Simulation summary

[r2SCAN ΔSCF on r2SCAN+rVV10 geometries] HfO2(-111) (monoclinic, hydroxylated, 2.3 terminal OH nm⁻² + 2.3 bridging OH nm⁻²), N atom (in C8H25N4Sn; bonded to 2 C and Sn, and to Hf of the surface; one of 2 alike) of reacted Sn(NMe2)4 (turned into C8H25N4Sn (with H from the slab, on Hf and O)), surface coverage 0.76 nm⁻² (remark: not checked against measurements; other products may be lower): N 1s BE shift vs. N bonded to 2 C and Sn in Sn(NMe2)4(g) = -0.02 eV, initial-state shift ΔE_init(N 1s) relative to N bonded to 2 C and Sn in a free Sn(NMe2)4 molecule = 1.26 eV, final-state (screening) part of the N 1s shift (relative to N bonded to 2 C and Sn in gaseous Sn(NMe2)4) = -1.28 eV
[r2SCAN ΔSCF on r2SCAN+rVV10 geometries] NiSi(010) (clean surface, Pnma indexing, b = shortest axis), N atom (bonded to N) of intact adsorbed N2, surface coverage 0.89 nm⁻² (remark: not checked against measurements; the thin slab distorts; the surface is metastable, as it has a lower form): N 1s core-level shift vs. N-bonded N in gaseous N2 (adsorbate-free surface work function added to the binding energy) = -5.58 eV, initial-state N 1s CLS vs N bonded to N in N2(g), with the adsorbate-free surface work function Φ added = 0.28 eV, final-state effect on the nitrogen 1s core-level shift from nitrogen bonded to another N atom in an isolated N2 molecule after vacuum-level alignment with the adsorbate-free surface's work function = -5.86 eV
[PBEsol ΔSCF on HSE06 geometries] Si3N4/Al0.25Ga0.75N structure with polar interfaces, N atom (bonded to 2 Si at 1.69 to 1.70 Å and 1 Ga at 1.92 Å; 1.1 Å into the amorphous Si3N4 from the interface at the metal face (0001) of Al0.25Ga0.75N) in a stack (remark: atoms' shifts narrowly missed their lab check; one small model of the interface; includes this model's interface dipole): N 1s core-level shift with respect to the mean binding energy in the Al0.25Ga0.75N interior = -0.38 eV, initial-state (IS) term of the N 1s core-level shift (CLS) with the mean line inside the Al0.25Ga0.75N set to zero = -0.87 eV, total minus initial-state N 1s core-level shift (both relative to the mean line inside the Al0.25Ga0.75N) = 0.49 eV
[r2SCAN ΔSCF] wurtzite aluminium nitride [P6_3mc, hexagonal], Pt_Al center, charge -3, atom: N with 3 Al at 1.78 to 1.82 Å and 1 Pt at 2.10 Å, 2.1 Å from the defect (remark: such values missed their lab check): ΔBE(N 1s) vs. defect-free bulk = -2.41 eV, initial-state contribution to the N 1s core-level shift relative to the perfect crystal = -2.15 eV, final-state relaxation contribution to the N 1s BE shift from the perfect-lattice value = -0.26 eV
[r2SCAN ΔSCF on r2SCAN+rVV10 geometries] Ir(111) surface with a 1/4 ML (2×2) oxygen overlayer in fcc hollow sites, N atom (bonded to 3 C, and to Ir of the surface) of intact adsorbed NMe3, surface coverage 0.98 nm⁻² (remark: not checked against measurements): core-level N 1s binding-energy shift (relative to N bonded to 3 C in gaseous NMe3, after adding the adsorbate-free surface's work function) = 0.70 eV, initial-state part of the N 1s shift (relative to N bonded to 3 C in gaseous NMe3, after adding the adsorbate-free surface's work function) = 3.63 eV, final-state (screening) part of the N 1s shift (relative to N bonded to 3 C in gaseous NMe3, after adding the adsorbate-free surface's work function) = -2.93 eV
[RPBE ΔSCF on r2SCAN+rVV10 geometries] clean TiN(100) surface, N atom (bonded to 2 C and Ta, and to Ti of the surface; one of 3 alike) of intact adsorbed Ta(NMe2)5, surface coverage 0.86 nm⁻² (remark: not checked against measurements): core-level N 1s binding-energy shift (relative to N bonded to 2 C and Ta in gaseous Ta(NMe2)5, 1.44, 1.45 and 2.03 Å from its heavy neighbours, after adding the adsorbate-free surface's work function) = -1.21 eV
[r2SCAN ΔSCF on r2SCAN+rVV10 geometries] amorphous Al2O3 surface at a coverage of 7.2 F atoms per nm², N atom (bonded to 2 H and N) of intact adsorbed N2H4, surface coverage 0.90 nm⁻² (remark: not checked against measurements; one small patch, and a learned potential made the glass; the surface is metastable, as it has a lower form): ΔBE(N 1s) vs. N bonded to 2 H and N in N2H4(g) = 1.26 eV, N 1s chemical shift in the initial-state approximation, referenced to nitrogen bonded to 2 H and one N in the free N2H4 molecule = 2.20 eV, N 1s final-state shift vs. N with 2 H and one N as nearest neighbors in N2H4 vapor = -0.94 eV
[r2SCAN ΔSCF on HSE06 geometries] Si3N4/GaN structure with polar interfaces, N atom (bonded to 3 Si at 1.72 to 1.80 Å; 3.0 Å from the defect's centre; 4.2 Å into the amorphous Si3N4 from the interface at the Ga face (0001) of GaN) at an N vacancy (charge -1; 5.1 Å into the amorphous Si3N4 from the interface at the Ga face (0001) of GaN) in a stack (remark: atoms' shifts narrowly missed their lab check; one small model of the interface; includes a wider rearrangement of the stack; includes this model's interface dipole): N 1s core-level shift (CLS) from the mean binding energy inside the GaN in the absence of the defect = -0.87 eV
[HSE06 ΔSCF] Si3N4 on Si(001), N atom (bonded to 3 Si at 1.71 to 1.76 Å; 2.6 Å from the defect's centre; 0.1 Å into the amorphous Si3N4 from the interface) at an N dangling bond (backed by two Si) with O in place of the N (charge 0; 0.6 Å into the amorphous Si3N4 from the interface) in a stack (remark: atoms' shifts narrowly missed their lab check; one small model of the interface): defect-induced shift in the N 1s binding energy of the same atom = -0.23 eV
[PBEsol ΔSCF on r2SCAN+rVV10 geometries] silanol-terminated SiO2 (α-cristobalite, (101) face) with 4.9 single ≡Si–OH sites per nm², N atom (in C6H19N3OTa; bonded to 2 C and Ta; N-C 1.46 Å, N-Ta 1.98 Å; one of 2 alike) of the adsorbed product of the step O-Ta(NMe2)4* + H2O → O-Ta(NMe2)3(OH)* + HNMe2 (earlier: Ta(NMe2)5 binds at O-H and loses NMe2 as HNMe2), surface coverage 0.61 nm⁻² (remark: not checked against measurements; the product may have lower forms): core-level N 1s binding-energy shift (relative to N bonded to 2 C and Ta in gaseous Ta(NMe2)5, the mean over its unlike such atoms) = 1.14 eV
[PBEsol ΔSCF on HSE06 geometries] SiO2 on the polar faces of GaN, N atom (bonded to 4 Ga at 1.94 to 2.05 Å; 2.0 Å from the defect's centre; 1.2 Å into the GaN from the interface at the Ga face (0001) of GaN) at a Ga dangling bond (backed by three N) (charge 0; spin moment 1 μB; 0.6 Å into the GaN from the interface at the Ga face (0001) of GaN) in a stack (remark: atoms' shifts narrowly missed their lab check; one small model of the interface; the mean of any spin-split line): N 1s core-level shift (CLS) from the mean binding energy inside the GaN in the absence of the defect = 0.10 eV
[PBEsol ΔSCF on r2SCAN+rVV10 geometries] bare NiAl(110), N atom (bonded to 2 C and Al, and to Al of the surface; one of 2 alike) of intact adsorbed Al(NMe2)3, coverage 1.08 per nm² (remark: not checked against measurements): core-level N 1s binding-energy shift (relative to N bonded to 2 C and Al in gaseous Al(NMe2)3, after adding the adsorbate-free surface's work function) = -0.12 eV
[RPBE ΔSCF on r2SCAN+rVV10 geometries] W(110) (clean surface), N atom (in C2H6N; bonded to 2 C, and to 2 W of the surface) of the adsorbed product of the step SiMe3(NMe2) → SiMe3* + NMe2*, surface coverage 0.88 nm⁻² (remark: not checked against measurements; the product may have lower forms): N 1s core-level shift vs. N bound to 2 C and Si in gas-phase DMATMS after adding the work function of the adsorbate-free surface = -0.33 eV
[PBEsol ΔSCF on r2SCAN geometries] boron nitride [F-43m, cubic], S_N center, charge +1, atom: N with 4 B at 1.53 to 1.58 Å, 2.6 Å from the defect (remark: such values missed their lab check): ΔBE(N 1s) vs. defect-free bulk = 0.78 eV
[PBEsol ΔSCF on r2SCAN geometries] beta-trisilicon tetranitride, Sb_Si center, charge +1, atom: N with 2 Si at 1.73 to 1.74 Å and 1 Sb at 1.93 Å, 1.9 Å from the defect (remark: such values missed their lab check): N 1s core-level shift relative to the same site in the perfect crystal = 0.88 eV, N 1s XPS chemical shift vs. the mean of all nitrogen sites in the defect-free crystal = 0.97 eV
[PBEsol ΔSCF on r2SCAN geometries] wurtzite gallium mononitride, Mo_Ga center, charge +3, atom: N with 1 Mo at 1.87 Å and 3 Ga at 2.08 Å, 1.9 Å from the defect (remark: such values missed their lab check; less sure, as charge may have moved towards the hole): ΔBE(N 1s) vs. defect-free bulk = 1.93 eV
[PBEsol ΔSCF on HSE06 geometries] SiO2-covered Si3N4, N atom (bonded to 3 Si at 1.67 to 1.84 Å; 1.8 Å from the defect's centre; 1.8 Å into the amorphous Si3N4 from the interface) at a Si dangling bond (backed by two N and one O) (charge 0; spin moment 1 μB; 0.7 Å into the amorphous Si3N4 from the interface) in a stack (remark: atoms' shifts narrowly missed their lab check; one small model of the interface; the mean of any spin-split line): defect-induced shift in the N 1s binding energy of the same atom = -0.04 eV
[RPBE ΔSCF on r2SCAN+rVV10 geometries] bare Ru(0001), N atom (bonded to 2 C and Ta; one of 2 alike) of intact adsorbed Ta(NMe2)5, coverage 0.99 per nm² (remark: not checked against measurements; at best metastable, as a reacted form is lower; the hole is probably overscreened in this small cell; a charge-transfer final state, so the main line may lie higher): core-level N 1s binding-energy shift (relative to N bonded to 2 C and Ta in gaseous Ta(NMe2)5, 1.44, 1.45 and 2.03 Å from its heavy neighbours, after adding the adsorbate-free surface's work function) = -0.01 eV
[PBEsol ΔSCF on r2SCAN geometries] diamond cubic elemental silicon, N_Si–O_i pair, charge -1, atom: N with 3 Si at 1.78 to 1.84 Å, part of the defect (remark: such values missed their lab check; one k-point can split like atoms by about 0.3 eV): N 1s BE shift referenced to the nitrogen-on-silicon defect with charge -1 = -0.03 eV
[HSE06 ΔSCF on r2SCAN geometries] carbon [Fd-3m, cubic], B_C–N_C pair, charge 0, atom: N with 3 C at 1.53 Å and 1 B at 1.60 Å, part of the defect (remark: such values missed their lab check): N 1s BE shift referenced to the nitrogen-on-carbon defect with charge +1 = -1.82 eV
[r2SCAN ΔSCF on r2SCAN+rVV10 geometries] bare monoclinic ZrO2(-111), N atom (in C9H24HfN3; bonded to 2 C and Hf, and to Zr of the surface; one of 2 alike) of the adsorbed product of the step Hf(NEtMe)4 → Hf(NEtMe)3* + NEtMe*, coverage 0.75 per nm² (remark: not checked against measurements; the product may have lower forms): binding-energy offset of the N 1s photoemission line from that of N bonded to one Hf and 2 C in Hf(NMeEt)4 gas = 0.17 eV, initial-state N 1s binding energy shift with respect to N bound to 2 C and Hf in gaseous TEMAH = 1.21 eV, screening contribution to the N 1s binding energy shift with respect to N bound to 2 C and Hf in gaseous TEMAH = -1.04 eV
[r2SCAN ΔSCF on r2SCAN+rVV10 geometries] Mo(110), with half a layer of O in threefold hollows (2×1), N atom (bonded to 2 C and Zr, and to Mo of the surface) of intact adsorbed Zr(NMe2)4, coverage 0.89 per nm² (remark: not checked against measurements; partly dissociated, with a bond stretched by over 18%): N 1s core-electron binding energy shift ΔCEBE relative to N with 2 C and Zr as bonded neighbours in Zr(NMe2)4 vapour, after adding the work function of the surface without the adsorbate = 0.39 eV, initial-state part of the N 1s shift (relative to N bonded to 2 C and Zr in gaseous Zr(NMe2)4, after adding the adsorbate-free surface's work function) = 2.49 eV, final-state (screening) part of the N 1s shift (relative to N bonded to 2 C and Zr in gaseous Zr(NMe2)4, after adding the adsorbate-free surface's work function) = -2.10 eV
[HSE06 ΔSCF on r2SCAN+rVV10 geometries] Si0.5Ge0.5(100)-2×1 with 1 ML of H (one on every dimer atom), N atom (in C9H24HfN3; bonded to 2 C and Hf; one of 3 alike) of the adsorbed product of the step Si-H* + Hf(NEtMe)4 → Si-Hf(NEtMe)3* + HNEtMe, surface coverage 0.82 nm⁻² (remark: not checked against measurements; one random arrangement of the alloy; the product may have lower forms): binding-energy offset of the N 1s photoemission line from that of N bonded to one Hf and 2 C in Hf(NMeEt)4 gas = -0.12 eV
[HSE06 ΔSCF on r2SCAN geometries] wurtzite zinc monoxide [P6_3mc, hexagonal], N_O–Li_i pair, charge 0, atom: N with 1 Li at 1.93 Å and 4 Zn at 1.94 to 1.96 Å, part of the defect (remark: such values missed their lab check): N 1s BE shift referenced to the nitrogen-on-oxygen defect with charge -1 = 0.83 eV